* C<sub>13</sub>H<sub>14</sub>FNO<sub>7</sub>S (P2<sub>1</sub>, no. 4): r²SCAN+rVV10 mean Bader basin volume (C) 9.4 Å³, mean Bader basin volume (H) 4.0 Å³, mean Bader basin volume (O) 17.0 Å³, mean Bader basin volume (N) 13.3 Å³, mean Bader basin volume (S) 5.2 Å³, mean Bader basin volume (F) 16.3 Å³
* CaIrZn (C2/m): DFT (r2SCAN) formation energy -0.45 eV per atom